Calculated properties

When CuAg₂Mg in I4/mmm (-2.4% (110) biaxial strain) is calculated with DFT-r2SCAN, the strain normal to the (110) plane is 2.540 %.
When RuSrO₃ in I4/mcm (-1% (110) biaxial strain) is calculated with DFT-r2SCAN, the strain normal to the (110) plane is 0.654 %.
When La6MnZnN2 in I4/mmm (-1.2% biaxial strain in the (110) plane) is calculated with DFT-PBEsol, the strain normal to the (110) plane is 1.005 %.
When stannite SnCdAg₂Se₄ (+4.5% (110) biaxial strain) is calculated with DFT-r2SCAN, the strain normal to the (110) plane is -4.128 %.
When CoNb₂ in I4/mcm (+3% (110) biaxial strain) is calculated with DFT-r2SCAN, the strain normal to the (110) plane is -3.698 %.
When HgRb₂O₂ in I4/mmm (-1% (110) biaxial strain) is calculated with DFT-PBEsol, the strain normal to the (110) plane is 0.661 %.
We ran DFT-r2SCAN on Rb₂AsOF₅ in I4mm (-1% (110) biaxial strain) and found that its strain normal to the (110) plane is 1.009 %.
When CdPb₆Se₇ in I4/mmm (-0.5% (110) biaxial strain) is calculated with DFT-HSE06, the strain normal to the (110) plane is 0.101 %.